First-principles data

| formula | system | theory | Bader charge on a single Ge atom at 2.5 Å from the defect centre, the lower of 2 distinct values there [e] | net Bader charge of one germanium atom located 2.5 Å from the center of the defect, for the higher-valued of 2 kinds of site there [e] | average Bader charge of 2 Ge atoms 2.8 Å from the defect center [e] | Bader atomic charge at a single Ge site (distance to defect centre: 3.7 Å) [e] | average Bader charge of 3 Ge atoms 3.8 Å from the defect center [e] | Bader atomic charge at a single Ge site (distance to defect centre: 3.9 Å) [e] |
|---|---|---|---|---|---|---|---|---|
| alpha-germanium | oxygen–silicon defect pair (O_i–Si_Ge), experimental lattice constants, q = 0 | r2SCAN | -0.10 | 0.55 | -0.14 | 0.01 | 0.00 | -0.03 |